Calculated properties

Task: estimate the r2SCAN result for ordered In0.5Ga0.5F2 (C2/c, monoclinic).
Answer: 5s-projected electron count per In site in the occupied bands 1.7, occupied In 5s band center relative to the valence band maximum -1.99 eV, 5p-projected electron count per In site in the occupied bands 0.5, occupied In 5p band center relative to the valence band maximum -4.30 eV, 4s-projected electron count per Ga site in the occupied bands 0.4 and occupied Ga 4s band center relative to the valence band maximum -8.91 eV